First-principles data

Sc$_5$GeTe$_4$ (I4/m); r²SCAN+rVV10; density 5.50 g/cm³; energy above competing phases 24 meV/atom; cohesive energy 4.81 eV/atom; states at Fermi level 0.61 per eV per atom
MnB$_4$ (P2$_1$/c); revTPSS; density 4.60 g/cm³; states at Fermi level 0.03 per eV per atom [expt.: MnB4 (monoclinic): density 4.45 g/cm³ (theoretical density from lattice)]
Cu$_3$Ni$_2$Ca (P6/mmm); r²SCAN; density 6.87 g/cm³; energy above competing phases 24 meV/atom; cohesive energy 3.93 eV/atom; states at Fermi level 0.45 per eV per atom
SnAu$_4$Ag$_4$ (I4/mmm); r²SCAN+rVV10; density 13.96 g/cm³; energy above competing phases 32 meV/atom; cohesive energy 3.54 eV/atom; states at Fermi level 0.27 per eV per atom
Pb3Sb8 (R-3m); LDA; density 8.07 g/cm³; energy above competing phases 11 meV/atom; states at Fermi level 0.16 per eV per atom
ZnPrSbO (P4/nmm); HSE; density 6.73 g/cm³; energy above competing phases -66 meV/atom
InVNbC (P-3m1); GGA-PBEsol; density 7.86 g/cm³; energy above competing phases 21 meV/atom; states at Fermi level 0.70 per eV per atom
ScNiCu (Pnma); r²SCAN; density 6.35 g/cm³; energy above competing phases 38 meV/atom; cohesive energy 4.52 eV/atom; states at Fermi level 0.57 per eV per atom